First-principles data

Calculations on an ordered monolayer of the phosphonic acid C18H39O3P (R-PO(OH)2 → RPO3H* + ½ H2, R = octadecyl) on clean Ni(111) (3.21 molecules per square nanometre, with 1 in the computational cell) with BEEF-vdW on rev-vdW-DF2 geometries (remark: not checked against measurements; uncertain by about 0.2 μB) yield an adsorption-induced change in the spin magnetic moment of the ferromagnetic slab of 0.3 μB per molecule.